First-principles data

clean GaAs(001)-c(4×4)β, strained by −3.0% in its plane, neutral P atom on As's site, 1.20 nm² cell by r2SCAN+rVV10 → mean length of the P atom's bonds to the host (in the top atomic layer) 2.39 Å, mean length of the P atom's bonds to the host (in the second atomic layer (a fourfold site next to two anions)) 2.38 Å, mean length of the P atom's bonds to the host (in the second atomic layer (a threefold site next to one anion)) 2.34 Å, mean length of the P atom's bonds to the host (in the fourth atomic layer) 2.33 Å, mean length of the P atom's bonds to the host (in the sixth atomic layer) 2.35 Å, mean length of the P atom's bonds to the host (in the eighth atomic layer) 2.35 Å